DFT results

According to r2SCAN meta-GGA, BiSn3Zn4Sr2 in P-4m2, no. 115 has a stiffness matrix element C11 of 65.3 GPa, a stiffness matrix element C12 of 50.4 GPa, a stiffness matrix element C13 of 33.4 GPa, a stiffness matrix element C33 of 89.2 GPa, a stiffness matrix element C44 of 25.1 GPa and a stiffness matrix element C66 of 21.6 GPa.

According to r2SCAN meta-GGA, La2IrZnIn in P21/m has a width of the hyperbolic region of 0.00 eV and an average interband ε₂ between 800 and 2500 nm of 41.